formula; case; method; remark; reaction energy (from the separated reactants to the adsorbed products) [eV]
clean (0001) surface of ruthenium; "reaction [C7H5O]* + HfCp(NMe2)3 → NMe2* + [C7H5O]Hf(C5H5)(NMe2)2* (HfCp(NMe2)3 = (cyclopentadienyl)tris(dimethylamido)hafnium) at a full inhibitor layer of benzaldehyde (bound by benzaldehyde → C7H5O* + ½ H2; 2.5 per nm²), less one molecule per cell,, slab cell with a surface area of 1.57 nm²"; r²SCAN+rVV10; not checked against measurements; -1.42